Computed values

ordered Hf0.25Zr0.75O2 (Pmmm)
functional: r2SCAN meta-GGA
mean electron mass: 0.90 m_e

hafnium zirconium titanium oxide (HfZrTi2O8) (C222), uniaxially strained by -3% along [010]
functional: DFT (PBE)
mean electron mass: 0.75 m_e

palladium thiophosphate (P-3m1), biaxial ε∥ = -1%, (0001) plane
functional: rev-vdW-DF2
mean electron mass: 1.01 m_e

CdSnO3 (R32)
functional: DFT (PBE)
mean electron mass: 0.16 m_e

Cs2SnClI5 (I4mm)
functional: r²SCAN+D3(BJ)
mean electron mass: 0.33 m_e

magnesium scandium gallium oxide (Mg3ScGaO6) (R3m), +0.75% [1-100]/[0001] shear strain
functional: DFT (PBE)
mean electron mass: 0.48 m_e

chalcopyrite beryllium silicon nitride, uniaxially strained by -1.6% along [001]
functional: mBJ
mean electron mass: 0.39 m_e

ordered In0.5Al0.5Sb (P-4m2)
functional: DFT-LDA
mean electron mass: 0.04 m_e